Calculated properties

DD-PBE0 on HSE06 geometries gives Ir on Al's site in alpha-Al2O3 (space group R-3c) (charge +3, spin 3/2, about C3 symmetry, nucleus: O with 4 Al at 1.83 to 2.03 Å, 3.48 Å from the atom with the most spin, mean of 3 alike) an isotropic part of the ¹⁷O hyperfine tensor of -1.18 MHz, an anisotropic ¹⁷O hyperfine coupling constant b (A∥ = a + 2b) of -0.93 MHz, a ¹⁷O CQ of 2.49 MHz and a spin density integrated over the atom's Voronoi cell of 0.014 electrons.

binary-encounter-Bethe (BEB) theory on G0W0 levels//ωB97X-D3(BJ) predicts that gaseous GeH2I (name: iodogermyl radical) (remark: this method missed its lab check) has a peak total electron-impact ionisation cross-section of 10.5 Å².

r²SCAN-D4/SMD//B3LYP-D4 predicts that the aqueous cleavage of the Ga-O bond of Ga(OH)2(H2O)-OSn(OH)3 (a cluster model of an oxide of In, Ga, Zn or Sn, such as IGZO or ITO) by oxalic acid (microsolvated by 3 extra waters, 1 mol/L etchant, metal binds the entering ligand first) (remark: this method missed its lab check; includes the metal's uptake of water; the metal may hold too few waters; forms with a further bridge, which can be much lower, were left out) has a ΔG(separated reactants → product complex) at 25 °C of -134.3 kJ mol⁻¹.

rev-vdW-DF2 with HSE06 band edges gives a Ti_In center in InAl3As4 (space group P-43m) (ordered structure, atoms exchanged with the bulk elements) (remark: not checked against measurements) an E_form (EF at midgap) of 0.40 eV and a favoured charge state with the Fermi energy at the middle of the band gap of 1 e.

RPBE//r²SCAN+rVV10 predicts that the reaction Ni* + GaCl3(g) → [1 Ga in Ni's place, with 1 Cl adsorbed]* + NiCl2(g) at a top Ni atom (originally bonded to 5 O) on bare NiO(100) surface (1.38 nm² surface cell) (remark: not checked against measurements) has a conversion energy ΔE_conv of -0.03 eV.

HSE06 on r²SCAN geometries gives a Zn atom (bonded to 4 O; 3.61 Å from the defect) at an O vacancy holding one H (charge +1; as H on metal; the missing O was bonded to 2 In and 2 Zn; nearest metals Zn at 2.0 Å, In at 2.3 Å, In at 2.3 Å, Zn at 3.0 Å and Zn at 3.1 Å) in amorphous In-Ga-Zn-O (In:Ga:Zn = 2:1:3) (remark: such values missed their lab check; a learned potential made the glass) a ⁶⁷Zn quadrupolar coupling constant C_Q of 14.1 MHz.

HSE06-D3(BJ)//r²SCAN+rVV10 predicts that the reaction AsH3(g) + CH3* → AsH2* + CH4(g) (exchange with a surface group; the molecule's H atom bonds to the surface group's C atom, and the rest of the molecule stays on the surface) at a surface Ga atom on otherwise clean GaP(110) surface (H on an adjacent P atom, 1.25 nm² surface cell) (remark: its k-points omit Γ, so the gap may be too wide) has a position of the reacted slab's lowest empty electronic state relative to E_vac after release of any product gas of -3.64 eV.

TASK gives interstitial H near the interface of Si3N4 on the polar faces of GaN (2.7 Å into the amorphous Si3N4 from interface 1, the Ga face, (0001), of GaN against Si3N4, bonded to 1 N at charge +2, bonded to 1 Si at charge -1) (remark: one site in one model; a metastable level in HSE06; the H stays a proton, with its electrons on the stack's own atoms; its depth differs with its charge; the same calculation in HSE06 missed its lab check) an E(0/-1) − EV, with EV of GaN of 2.02 eV.

rev-vdW-DF2 predicts that the reaction SiH3Cl* → SiH2Cl* + H* on Si-terminated tetragonal WSi2(112) precovered with 9.6 Si per nm² (1.24 nm² cell) (remark: this method missed its lab check on clean surfaces' barriers; the surface itself rearranges; the clean surface's value is doubtful) has a coverage-induced shift of the transition-state energy from its clean-surface value, both relative to the gas phase of -0.12 eV.

harmonic transition-state theory on rev-vdW-DF2 predicts that SiHI3(ads) → SiHI2(ads) + I(ads) on CoSi2(110) with mixed Co/Si termination (remark: this method missed its lab check on barriers; an earlier saddle may be higher; it probably has a faster way to split; no saddle, and the path may rise further) has a 200 °C forward rate constant, log10(k/s⁻¹) of 11.0, a 300 °C forward rate constant, log10(k/s⁻¹) of 11.3, a 400 °C forward rate constant, log10(k/s⁻¹) of 11.5, a log10 of the reverse reaction rate per site in s⁻¹ at unit coverages and 300 °C of -0.8 and a base-10 logarithm of the reactive sticking coefficient at 300 °C of 0.0.

HSE06 hybrid DFT gives Al on Y's site next to interstitial O in cubic Y2O3 (space group Ia-3) (in its lowest form at each charge) (remark: it may have changed its form; not checked against measurements) a thermodynamic transition level +2/0 above the valence band edge for +2% biaxial strain on (001), in the most stable defect orientation of 1.025 eV.

LAK on r²SCAN geometries predicts that an O atom (bonded to 3 Ga; 3.25 Å from the defect) at an O vacancy (charge +2; the missing O was bonded to 3 Ga; nearest metals Ga at 1.8 Å, Ga at 1.9 Å, Ga at 3.3 Å, Ga at 3.5 Å and Ga at 3.6 Å) in a-InGaO (In:Ga = 1:5) (remark: such values missed their lab check; a learned potential made the glass; includes a lasting rearrangement of the glass) has a ¹⁷O QCC (C_Q) of 7.02 MHz.

HSE06 hybrid DFT predicts that near-interface Fe_Ga in an a-HfO2/a-InGaZnO4 stack (2.9 Å into the a-InGaZnO4 from interface 1) (remark: one site in one model; shallow levels aren't counted) has a lowest-formation-energy charge state with the Fermi level at the valence band edge of amorphous InGaZnO4 of 1 e and a stable defect charge for the Fermi level at the bottom of the conduction band of amorphous InGaZnO4 of 0.00 e.

LAK on r²SCAN geometries gives an O atom (bonded to 3 Ga; 2.67 Å from the defect) at an O vacancy holding one H (charge +1; as H on metal; the missing O was bonded to 3 Ga; nearest metals Ga at 1.7 Å, Ga at 1.9 Å, Ga at 2.3 Å, Ga at 3.0 Å and Ga at 3.7 Å) in amorphous Ga2O3 (remark: such values missed their lab check; a learned potential made the glass) a ¹⁷O QCC (C_Q) of 6.44 MHz.

r2SCAN meta-GGA predicts that the As_Si-Cl_i complex in Si-I (net magnetization 1 μB (q = +1), 0 μB (q = 0), metastable geometry for q = 0) (remark: one charge is never the lowest (negative U); such values missed their lab check) has an E(q = +1, Req of q = 0) − E(q = +1, Req of q = +1) of 0.28 eV and an E(q = 0, Req of q = +1) − E(q = 0, Req of q = 0) of 0.14 eV.

DD-PBE0 on HSE06 geometries predicts that the Sb_Ge-V_Ge complex in diamond-cubic Ge (space group Fd-3m) (at the measured lattice, charge 0, spin 1/2, about Cs symmetry, nucleus: Ge with 3 Ge at 2.47 to 2.57 Å, 3.64 Å from the atom with the most spin, mean of 2 alike) (remark: the isotropic part lacks core polarization) has an isotropic component of the germanium-73 hyperfine tensor of -15.0 MHz and a ⁷³Ge dipolar hyperfine constant T (A∥ = a_iso + 2T) of -0.60 MHz.